{"formula": "AlN", "case": "Va_Al–Si_Al, charge -1, spin 1/2, about C1 symmetry, nucleus: Al with 4 N at 1.87 to 1.90 Å, 1.87 Å from the atom with the most spin, the higher in isotropic coupling's size of 2 such", "xc": "PBEsol on HSE06 geometries", "remark": "the isotropic part lacks core polarization", "²⁷Al isotropic hyperfine coupling constant [MHz]": -21.4, "²⁷Al anisotropic hyperfine constant b (A∥ = a + 2b) [MHz]": 0.71}